rev-vdW-DF2 gives BaSrBiInS5 (Cmc21) (remark: doubtful: it includes the strain energy of another functional's geometry) an E_mix (ref. Ba₂BiInS₅ and Sr₂BiInS₅, both Cmc21) of 1.097 meV atom⁻¹.